Calculated properties

Ge(100)-(2×1), with one SH and one H on each dimer, and every SH on the same side of the row, recoil ejection of Ge(SH) from the surface, single trajectory, recoil energy 6.926 eV, whole Ge(SH) group kicked along the outward surface normal, 3 Ge–Ge bonds to the surface, group's Ge atom 2.38 Å below the topmost atom, 1.28 nm² cell, 0 K by r²SCAN molecular dynamics => magnetic moment summed over the atomic spheres of the Ge(SH) at 173.52 fs 0.20 Bohr magnetons, magnetic moment summed over the atomic spheres of the Ge(SH) at 219.72 fs 0.26 Bohr magnetons